Calculated properties

Within DFT (r2SCAN), tetragonal lanthanum rhodium indium germanide (La2Rh4InGe3) (space group P-4m2, no. 115) is found to have a bulk modulus of 133 GPa.